## amorphous SiO₂ surface bearing 4.1 OH groups per nm², reaction Ru(tmm)(CO)3 → Ru(tmm)(CO)2* + CO (Ru(tmm)(CO)3 = tricarbonyl(trimethylenemethane)ruthenium) at a full inhibitor layer of CF3COOH (bound by CF3COOH + OH* → C2O2F3* + H2O; 3.4 per nm²), less one molecule per cell,, 1.45 nm² cell
r2SCAN+rVV10 results
remark: not checked against measurements; an unconfirmed saddle; one patch of a glass that a learned potential made; the slab has a lower form
apparent barrier (transition state vs. separated reactants): 1.29 eV
activation barrier relative to the adsorbed state: 1.94 eV
inhibitor-induced shift in transition-state energy (inhibited minus uninhibited surface, each at its best site): 0.25 eV